First-principles data

Q: What does LAK on r²SCAN geometries give for an O atom (bonded to 3 In; 3.40 Å from the defect) at interstitial H (charge -1; as a hydroxyl; nearest metals Ga at 2.5 Å, Ga at 2.6 Å, In at 2.7 Å, In at 2.7 Å and In at 2.8 Å) in amorphous In-Ga-Zn oxide (In:Ga:Zn = 2:1:1) (remark: such values missed their lab check; a learned potential made the glass; metals trap two of the electrons, and in HSE06 such forms are almost never as stable as charge +1; includes a lasting rearrangement of the glass; the sign means little, as η is near 1)?
A: The ¹⁷O C_Q is -2.98 MHz.

Task: estimate the HSE06 on r²SCAN+rVV10 geometries result for HfO2:Lu (12.5 cat%) in the monoclinic P21/c phase with compensating V_O on 3.12% of sites (zero external stress, random alloy modelled by one Hf28Lu4O62 SQS) (remark: not checked against measurements).
Answer: calculated bandgap (counting any defect levels) 5.23 eV

Q: What does ωB97M-V//ωB97X-D3(BJ) give for the gas-phase dissociation Pd(PF3)2⁺ → Pd(PF3) + PF3⁺ (remark: not checked against measurements)?
A: The ΔE of dissociation at 0 K is 4.23 eV.

Q: What does r²SCAN+rVV10 give for one He atom in amorphous sp²-bonded BN (at one cell's lowest site, centred 2.9 Å from the nearest atom of the undisturbed glass, closest contact He to B 2.90 Å, at rest) (remark: the glass is a bond-switching model)?
A: The He Bader charge is -0.02 e, the largest shift in position of a host atom is 0.02 Å and the host strain energy is 0.00 eV.

Q: What does transition-state theory on r²SCAN+rVV10 give for dicarbonyl(cyclopentadienyl)(ethyl)ruthenium adsorbed on a-WO3 surface (4.1 OH nm⁻²) representing the native oxide of tungsten (A = 1.46 nm², P = 10 Pa) (remark: not checked against measurements; one patch of a glass that a learned potential made)?
A: The common logarithm of the fraction of sites occupied by the intact molecule at equilibrium at 250 °C, disregarding reactions is -7.2.

Q: What does r²SCAN+rVV10//rev-vdW-DF2 give for the bond scission of adsorbed CH3C(O)CH2O that gives CH3C(CH2)O* and O* on copper (111) (remark: the same calculation in rev-vdW-DF2 missed its lab check)?
A: The forward activation barrier from the adsorbed reactant is 1.04 eV.

Q: What does r²SCAN+rVV10 give for the etch step (*N)3SiF + HF(g) → (*N)2SiF2 + *NH (HF breaking the Si-N back bond) on amorphous Si3N4 with F and NH surface densities of 4.3 and 4.3 nm⁻², respectively (reacting Si: initial d(Si-F) = 1.58 Å, d(Si-N) = 1.73, 1.77, 1.80 Å, 1.80 Å bond broken, 1.16 nm² supercell) (remark: this method missed its lab check on barriers; its edge-sharing tetrahedra may be unusually reactive; one patch of a glass that a learned potential made; one site of one small amorphous model; the surface is metastable, as it has a lower form)?
A: The intrinsic activation barrier (referenced to the adsorbed reactants) is 0.97 eV, the saddle-point energy relative to the separated-reactant asymptote is 0.47 eV and the backward activation energy Ea,b is 2.52 eV.

Task: estimate the rev-vdW-DF2 result for a layer of atomic nitrogen adsorbed on silicon-terminated TiSi(210) (cell axes ordered b < c < a) (surface cell area 0.97 nm²).
Answer: work function at a coverage of 8.2 per nm² 5.65 eV and layer-averaged Bader charge of the adsorbates at a surface density of 8.2 nm⁻² -1.71 e

Q: What does r²SCAN+rVV10 give for a top Cd atom (originally bonded to 7 F) carrying 2 CH3 (the surface has 2 F fewer) on CdF2(111) slab (1.50 nm² surface cell) (remark: a state may be metastable)?
A: The Bader atomic charge of Cd is 1.07 e, the sum of the Bader charges of the ligands is -0.70 e, the outward shift of the Cd atom is 0.61 Å, the smallest bond length linking the cadmium atom to the surface is 2.32 Å and the number of bonds anchoring the cadmium atom to the surface that remain is 2.

Q: What does a collision-limit estimate on PBE0-D3(BJ) give for the gas-phase reaction AlH2(nPr) → AlH2 + nPr (remark: not checked against measurements)?
A: The log₁₀ of the upper-bound high-pressure-limit rate coefficient in s⁻¹ at 200 °C is -15.4, the log₁₀ of the upper-bound high-pressure-limit rate coefficient in s⁻¹ at 300 °C is -9.5 and the log₁₀ of the upper-bound high-pressure-limit rate coefficient in s⁻¹ at 400 °C is -5.3.

Q: What does r²SCAN+rVV10 give for B2H6 adsorbed on monolayer MoS2 (freestanding) (molecularly adsorbed at 0.72 per nm²)?
A: The energy cost of deforming the surface to its adsorbed geometry is 0.00 eV, the adsorbate preparation energy is 0.00 eV, the interaction energy of the strained adsorbate and surface in the distortion/interaction analysis is -0.21 eV and the nonlocal correlation contribution to the adsorption energy (dispersion) is -0.16 eV.

Q: What does optB88-vdW//r²SCAN+rVV10 give for the reaction HfCp2Me2 → Hf(C5H5)2Me* + Me* (HfCp2Me2 = bis(cyclopentadienyl)dimethylhafnium) at a full inhibitor layer of 3-hexyne (bound by hexyne → C6H9* + ½ H2; 3.4 per nm²) on pristine W(110) (1.48 nm² supercell) (remark: not checked against measurements)?
A: The ΔE‡ relative to the separated reactants is 2.35 eV, the ΔE‡ (from the adsorbed state) is 3.11 eV and the change in transition-state energy on inhibition, inhibited minus uninhibited, most favourable site on each surface is 3.91 eV.

Q: What does DFT (LDA) give for layered hexagonal GaN alloyed with In (33.3% of the cation sublattice), flat layers imposed (on a wurtzite-phase (0001) template at +3% epitaxial strain, single quasirandom Ga32In16N48 supercell) (remark: not checked against measurements)?
A: The energy difference from the wurtzite film, E − E_film(wurtzite) is 382.9 meV per formula unit.

Q: What does r²SCAN ΔSCF on r²SCAN+rVV10 geometries give for an F atom (bonded to Mo, and to Ti of the surface; one of 3 alike) of intact adsorbed MoF6 on clean (001) face of TiSi2 in the C54 structure (adsorbate coverage of 0.64 per nm²) (remark: not checked against measurements; the thin slab distorts; the surface is metastable, as it has a lower form; partly dissociated, with a bond stretched by over 18%; at best metastable, as a reacted form is lower; a bond of the surface opens)?
A: The ΔEB(F 1s) relative to Mo-bonded F in MoF6 gas with the surface's pre-adsorption work function added is -5.21 eV, the initial-state component of the F 1s binding energy shift with respect to F bound to Mo in gaseous MoF6, vacuum-referenced by adding the adsorbate-free surface's work function is -2.58 eV and the final-state contribution to the F 1s core-level shift relative to F bonded to Mo in gas-phase MoF6, with the work function of the adsorbate-free surface added is -2.63 eV.

Q: What does r²SCAN+rVV10 give for one N2 molecule on free-standing graphene with a divacancy whose 4 rim atoms are replaced by O (remark: r2SCAN+rVV10 missed its lab check on the few such cases measured)?
A: The ETS − E_sheet − E_gas for permeation is 4.64 eV, the energy of physisorption (negative if energetically favourable) is -0.148 eV and the energy barrier Eb for crossing the membrane from the physisorption well is 4.79 eV.

Task: estimate the rev-vdW-DF2 result for SiCl2I2 adsorbed at the Si-terminated (011) face of MnP-structured RhSi, with axes b < a < c (remark: this method missed its lab check).
Answer: adsorbate binding energy (negative = attractive) -0.88 eV and formation energy relative to HCl(g), SiH4(g), HI(g) and H2(g) -3.75 eV

Q: What does DFT (PBEsol) give for wurtzite AlN alloyed with B at 4.17% of the cation sites ((0001) film, 0% biaxial strain, one Al46B2N48 SQS) (remark: the same calculation in r2SCAN+rVV10 missed its lab check)?
A: The high-frequency relative permittivity ε∞ perpendicular to c is 4.58 and the high-frequency dielectric constant parallel to the c axis is 4.81.

Q: What does DFT (r2SCAN) give for an H atom (of a hydroxyl; nearest O at 1.003 and 1.65 Å; its O has Ga at 1.90 Å (which has 4 O), Ga at 1.98 Å (3 O)) at interstitial H (charge -1; as a hydroxyl; nearest metals Ga at 2.5 Å, Ga at 2.7 Å, In at 2.8 Å, In at 3.0 Å and Ga at 3.2 Å) in amorphous indium gallium zinc oxide with an atomic ratio of In:Ga:Zn = 2:3:1 (remark: such values missed their lab check, which had only other elements; a learned potential made the glass; it may ionize in a larger cell; metals trap two of the electrons, and in HSE06 such forms are almost never as stable as charge +1)?
A: The ²H quadrupolar coupling constant (C_Q) is 0.192 MHz and the asymmetry parameter η of the electric field gradient tensor is 0.07.

Task: estimate the HISS result for F on N's site in wurtzite GaN (space group P63mc) (net spin 0 μB at charge +2 and 1 μB at charge +1) (remark: one charge is never the lowest (negative U); one vibration describes it poorly; such values missed their lab check).
Answer: S (q = +2, from the q = +1 geometry) 41, effective vibrational quantum ħΩ at charge +2 along the generalized coordinate Q between charge states +2 and +1 31 meV, effective vibrational quantum ħΩ at charge +1 along the generalized coordinate Q between charge states +2 and +1 31 meV and photoluminescence linewidth at 0 K for recombination of a valence-band hole with the defect in charge state +1 0.51 eV

Q: What does harmonic transition-state theory on rev-vdW-DF2 give for the reaction MoOCl4* + H* → MoOCl3* + HCl* on Si-terminated tetragonal MoSi2(112) (remark: this method missed its lab check on barriers; the surface itself rearranges; further bonds break past the saddle)?
A: The log10 of the forward rate coefficient in s⁻¹ per surface site at 200 °C, for unit coverages of the reactants is -6.7, the log10 of the forward rate coefficient in s⁻¹ per surface site at 300 °C, for unit coverages of the reactants is -3.1, the log10 of the forward rate coefficient in s⁻¹ per surface site at 400 °C, for unit coverages of the reactants is -0.5 and the log10(k_rev/s⁻¹) at 300 °C, per site at unit coverages is -0.8.

Task: estimate the DFT (r2SCAN) result for a Ga atom (with a share of the trapped electrons; neighbours O at 1.82, 1.90 and 1.93 Å; nearest metal In at 2.72 Å; 1.63 Å from the defect) at an O vacancy (charge 0; the missing O was bonded to 2 In and 1 Ga; nearest metals Ga at 1.6 Å, In at 1.7 Å, In at 2.5 Å, In at 3.5 Å and In at 3.5 Å) in InGaZnO4 quenched into the amorphous state at 270 K ps⁻¹ (remark: a learned potential made the glass).
Answer: s-electron gain inside the atomic sphere vs. the same atom with no defect 0.09

Q: What does r²SCAN+rVV10//rev-vdW-DF2 give for BO adsorbed on Ir(211) (remark: the same calculation in rev-vdW-DF2 missed its lab check)?
A: The formation energy referenced to gas-phase BH3, H2O and H2 is -2.83 eV.

Task: estimate the r²SCAN+rVV10 on r²SCAN geometries result for cleavage through a sheet of Si on Ru sites in the (0001) plane of Ru (space group P63/mmc) (3.95 Si per nm² or 1 per 4 primitive cells of the plane, neutral cell, cut between atomic planes 2.13 Å apart) (remark: not checked against measurements).
Answer: change in work of separation per Si solute atom vs. the undoped crystal, without surface relaxation -1.22 eV, ideal cleavage strength (rigid separation, estimated at the opening where the r2SCAN stress peaks) 38.7 GPa and relative change in peak traction compared with the pure crystal, estimated at the r2SCAN peak opening -7.9 %

Q: What does LAK on r²SCAN geometries give for an In atom (bonded to 5 O at 2.06 to 2.53 Å) in amorphous indium gallium zinc oxide with an atomic ratio of In:Ga:Zn = 1:2:1 (no defects, quench #2) (remark: such values missed their lab check, which had only other elements; a learned potential made the glass)?
A: The indium-115 quadrupolar coupling C_Q is -211 MHz.